First-principles data

Y2MnCrO6 (P2_1/c) by r2SCAN+U -> bulk elastic modulus 193 GPa
ZrWSi (Pnma) by r²SCAN -> σ_abs/V for a small spherical nanoparticle in water at λ = 400–700 nm 12 μm²/μm³, σ_abs/V for a small spherical nanoparticle in water at λ = 700–1350 nm 5.0 μm²/μm³
cerium ditelluride (Immm) by r2SCAN+rVV10 -> DOS at E_F with SOC 0.96 per eV per atom
TiV2W (Fm-3m) by r2SCAN + SOC -> spin magnetisation 0.54 T